Pt3PdGe2Si2 [Pm], at 8 GPa by LDA -> volume 14.6 Å³/atom
Al6P2As3Sb [Cm] by GGA-PBEsol (remark: doubtful) -> hole mass (harmonic mean over directions) 0.275 m_e
AlGa2N3 [P3m1] by LDA -> volume 10.9 Å³/atom
CdZnO2 [P3m1], -1.5% biaxial strain in the (0001) plane by PET-OMAD-S+D3(BJ) (machine-learned potential) -> volume 13.3 Å³/atom
AlFeBi2O6 [R3], ε_biax = +2.4% in the (11-20) plane by GGA-PBE -> theoretical band gap 0.89 eV
SnSi2O6 [C222], +3% [010] uniaxial strain by GGA-PBEsol -> energy relative to the unstrained cell 2.199 meV/atom, uniaxial stress, positive in tension 1.571 GPa
ordered Mg0.25Zn0.75Se0.5Te0.5 [P3m1], ε_biax = +2.4% in the (0001) plane, all other strains zero by GGA-PBEsol -> mean distance to the nearest neighbour 2.558 Å, shortest distance from Te to its first shell of neighbours 2.635 Å, longest distance from Te to its first shell of neighbours 2.824 Å
Bi2S3, 2D sheet by GGA-PBEsol -> hole mass (harmonic mean over directions) 0.603 m_e